The (010) surface of Ti2Pd3 (Cmcm) (7.0 Å film) was studied in DFT-r2SCAN, where its work function equals 4.31 eV.
The (10-10) surface plane of NOTi6 (P-31c, trigonal) (8.9 Å thick layer) was studied in DFT-r2SCAN, where its work function equals 3.18 eV.
Within DFT-PBEsol, the (100) surface of Hf2PdSi2 (Immm) (3.8 Å film) is found to have a work function of 4.05 eV.
The (001) surface plane of Ta-Al compound Ta2Al (I4_1/amd, tetragonal) (6.5 Å thick layer) was studied in DFT-HSE06, where its work function equals 4.65 eV.
Within WC, the (110) surface plane of CoNiAs (cobalt nickel arsenide) (F-43m, cubic) (7.6 Å thick layer) is found to have a work function of 4.62 eV.
Within MS-PBEl, a sheet of V3S2 is found to have a work function of 4.16 eV.
The (100) surface plane of Sc-Cu-In compound Sc2Cu2In (P4/mbm, tetragonal) (7.1 Å thick layer) was studied in DFT-PBEsol, where its work function equals 3.59 eV.
Within DFT-PBEsol, the (100) surface plane of AsNpS (P4/nmm, tetragonal) (5.7 Å thick layer) is found to have a work function of 3.99 eV.
The (10-10) surface plane of Sr-Mg-Zn compound Sr2Mg6Zn3 (P-62m, hexagonal) (22.1 Å thick layer) was studied in WC, where its work function equals 2.25 eV.
The (110) surface plane of Zr-Ru-Ir-Al compound ZrRuIrAl (F-43m, cubic) (6.6 Å thick layer) was studied in DFT (LDA), where its work function equals 4.62 eV.
Within DFT-HSE06, the (010) surface plane of PdGaF6 (palladium gallium fluoride) (P-1, triclinic) (3.7 Å thick layer) is found to have a work function of 10.54 eV.
A 2D sheet of InBi2Te4 (indium bismuth telluride) (R-3m, rhombohedral) (number of layers: 2) was studied in DFT (LDA), where its work function equals 4.90 eV.
A 2D sheet of ZrNb2Te6 (zirconium niobium telluride) (C2/m, monoclinic) (1 ML) was studied in DFT (LDA), where its work function equals 4.91 eV.
A (101) slab of La-Pd-Bi compound LaPdBi2 (roughly 8 angstroms thick, using the ordered phase's crystallographic axes, outermost bismuth atoms replaced by antimony) was studied in HSE12, where its work function equals 4.36 eV.
Within r2SCAN+D3(BJ), the (010) surface plane of Cu-Zn-Al compound Cu4ZnAl (C2/m, monoclinic) (5.2 Å thick layer) is found to have a work function of 4.35 eV.
The (10-10) surface of Ti3Co2Cu3 (P-62m) (5.6 Å film) was studied in WC, where its work function equals 3.63 eV.
Within DFT-PBEsol, the (001) surface of ScNi4As2 (P42/mnm) (3.7 Å film) is found to have a work function of 4.67 eV.
The Ra_{La} defect in a sheet of LaTlI (lanthanum thallium iodide) (1 of 8 replaced) was studied in DFT-HSE06, where its work function equals 4.43 eV.
Within DFT-HSE06, the (100) surface plane of Mg-Sc-Zn compound Mg2ScZn (I4/mmm, tetragonal) (4.5 Å thick layer) is found to have a work function of 3.61 eV.
The (110) surface plane of Fe-Co-Pt-Ni compound Fe2CoPt2Ni (P4mm, tetragonal) (5.6 Å thick layer) was studied in DFT-HSE06, where its work function equals 4.71 eV.
The (110) surface plane of Ag-Al compound Ag4Al (I4/m, tetragonal) (9.0 Å thick layer) was studied in DFT-HSE06 (remark: doubtful), where its work function equals 3.95 eV.
Within v2-sregTM, a (110) slab of Zr-Pd-In compound ZrPd2In (ca. 9 Å thick, outermost indium exchanged for tin) is found to have a work function of 4.15 eV.
Within HSE03, the (100) surface plane of Ca-Ni-Zn compound Ca2Ni2Zn (Immm, orthorhombic) (4.1 Å thick layer) (remark: doubtful) is found to have a work function of 3.09 eV.
The (100) surface plane of Ta-Pt-Ni compound TaPt2Ni (Pmmn, orthorhombic) (11.0 Å thick layer) was studied in DFT-HSE06, where its work function equals 4.94 eV.